[r2SCAN on HSE06 geometries] monoclinic HfO2 [P21/c], La on Hf's site next to W on Hf's site, charge +2, spin 1/2, about C1 symmetry, nucleus: Hf with 7 O at 2.01 to 2.56 Å, 2.56 Å from the atom with the most spin (remark: the isotropic part lacks core polarization): ¹⁷⁷Hf Fermi contact hyperfine interaction = -17.2 MHz, ¹⁷⁷Hf anisotropic hyperfine parameter b (A∥ = a + 2b) = -0.75 MHz